Simulation summary

compound; method; separation between the metal and substrate slabs [Å]
titanium aluminide (101) coating on fluorite-structured cobalt disilicide (111); r2SCAN+rVV10; 2.02
titanium nitride (001) coating on Sr-terminated orthorhombic perovskite-structured strontium zirconate (010); r2SCAN+rVV10; 2.31
tin(100) coating on zircon-structured zirconium silicate (101); r2SCAN+rVV10; 2.46
Os(0001) on KCl(001) (rock salt structure); r2SCAN+rVV10; 2.59